Computed values

Formula & Space group & Functional & Remark & ΔH$_f$ [eV per atom] \\
\hline
Sn2TiO4 & P42/mbc & r2SCAN+D3(BJ) & - & -2.2 \\
Mg$_2$Zn$_4$S$_5$Se & P1, no. 1 & MACE-MPA-0 (machine-learned potential) & - & -1.0 \\
TaNb$_2$W$_2$Mo & Amm2, no. 38 & SevenNet-0 (machine-learned potential) & - & -0.2 \\
Hf$_4$Zr$_4$Ir$_4$Co$_3$Ni & P$\bar{4}$3m, no. 215 & DFT-r2SCAN & not the ground state & -0.7 \\
ScSe$_5$ & Cmcm, no. 63 & vdW-DF3-opt2 & doubtful: it includes the strain energy of another functional's geometry & -0.6 \\
YMnFeSi$_2$ & I$\bar{4}$m2, no. 119 & DFT-r2SCAN & doubtful: it includes the strain energy of another functional's geometry & -0.6 \\
Zr$_5$TiC$_6$ & C2/m, no. 12 & r2SCAN+SOC & doubtful: it includes the strain energy of another functional's geometry & -1.0 \\
Zn$_2$SnSe$_3$S & Cm, no. 8 & DFT-PBEsol & - & -0.5 \\
Nb$_2$Co$_3$Al & P6$_3$/mmc, no. 194 & DFT-HSE06 & - & 0.1 \\
Cr$_3$CoTe$_4$Br$_4$ & P1, no. 1 & r2SCAN+rVV10 & doubtful: it includes the strain energy of another functional's geometry & -0.7 \\
HgIn$_4$P$_4$S & R3m, no. 160 & PET-MAD-S 1.6 (machine-learned potential) & - & -0.4 \\
K$_2$FeRuO$_6$ & R$\bar{3}$m, no. 166 & GAM & doubtful: it includes the strain energy of another functional's geometry & -0.9 \\
Au$_3$Sn & Cmcm, no. 63 & DFT-r2SCAN & - & 0.0 \\
ZrTaAu$_8$ & Cmmm, no. 65 & DFT-r2SCAN & - & -0.2 \\
La6HfSc2 & Immm & MS0 & - & 0.1 \\
TiCoSi$_4$ & R$\bar{3}$m, no. 166 & DFT-r2SCAN & - & -0.4 \\